DFT results

According to r2SCAN+U shifted to the HSE06 gap, TlTi2F7 (Cmmm) has an optical absorption edge at 1 μm⁻¹ (direct transitions only) of 3.37 eV, a theoretical optical absorption onset relative to E_g of 0.21 eV, an optical absorption edge at 10 μm⁻¹ (direct transitions only) of 5.38 eV, a direct absorption coefficient at 589 nm of 0.00 per μm and a theoretical maximum power conversion efficiency of a 0.5 μm thick solar cell from direct absorption of 0.7 %.

According to r2SCAN, HfCoRh2 intermetallic (P4/mmm, No. 123) has a CIELAB lightness L* of 77, a color coordinate a* of -1, a yellowness (b*) of -5 and a CIELAB chroma of 5.

At the r2SCAN level, the yttrium magnesium iridium germanide Y2MgIr3Ge4 (P-4m2, No. 115) shows a Fermi-level density of states g(E_F) in the presence of SOC of 0.44 per eV per atom.

According to r2SCAN, CsMnH3 (P63/mmc) has an average Bader volume per Cs atom of 39.7 Å^3, an average Bader volume per Mn atom of 13.0 Å^3 and an average Bader volume per H atom of 12.7 Å^3.

According to r2SCAN, the titanium molybdenum gallium carbide TiMo2GaC2 (P63/mmc, No. 194) has a B_0 of 237 GPa.

At the r2SCAN+U level, the francium tungsten fluoride FrWF6 (C2/c, No. 15) shows a W-site μ_spin magnitude (incl. SOC) of 0.43 μB and a total m_s (with SOC) of 0.96 μB per formula unit.

At the r2SCAN level, ZrCuAl (Imm2) shows an absorptive part of the interband relative permittivity at 0.5 eV of 44, an absorptive part of the interband relative permittivity at 0.75 eV of 36, an absorptive part of the interband relative permittivity at 1 eV of 31, an absorptive part of the interband relative permittivity at 1.25 eV of 21, an absorptive part of the interband relative permittivity at 1.5 eV of 20 and an absorptive part of the interband relative permittivity at 2 eV of 15.

According to r2SCAN, Pd3Zn3Al intermetallic (R-3m, No. 166) (remark: metallic, and in good metals electrons carry most of the heat) has a Pugh ratio (K/G) of 3.45, a v_l of 4.75 km/s, a v_t of 2.17 km/s, an average sound speed v_avg of 2.45 km/s, a θ_D of 293 K and a lower limit of lattice thermal conductivity of 0.82 W/m-K.